DFT results

When an O vacancy with added 2 H near the interface of amorphous HfO2 on amorphous SiO2 (1.2 Å into the amorphous HfO2 from interface 1) is calculated with HSE06 hybrid DFT (remark: one site in one model; a nearby site is lower; a lower state of another sort isn't counted; a lower structure may be missing; not checked against measurements), the binding energy (positive if bound) relative to 2 free H atoms (charge +2 before and after) is 4.89 eV.
We ran HSE06 hybrid DFT on missing O atom with 2 H atoms added, near the boundary of amorphous Al2O3 on amorphous InGa3Zn2O8 (0.7 Å from interface 1 on the amorphous Al2O3 side) (remark: one site in one model; includes a wider rearrangement of the stack; an unsure charge correction; a lower structure may be missing; the passivant doesn't stay bonded at the defect; a nearby site is lower; a lower state of another sort isn't counted; not checked against measurements) and found that its binding energy (positive if bound) relative to 2 free H atoms (Fermi level at the CBM of amorphous InGa3Zn2O8) is 4.94 eV.